Calculated properties

| Crystal | System | Functional | Remark | Segregation energy from its most stable site in bulk Ru (negative if bound) [eV] |
|---|---|---|---|---|
| Pt diffusing along the (10-12)[1-210] STGB of hcp Ru | - | DFT (r2SCAN) | this method missed its lab check | -0.18 |
| P transport along the coincidence interface of Ru(0001) with TiN(111), Ti-terminated | coincidence-site match of 16:13 surface cells, θ = 13.9°, TiN strain 0.3%, 0.3% | DFT (PBEsol) | the same calculation in r2SCAN missed its lab check; an idealized interface | -1.34 |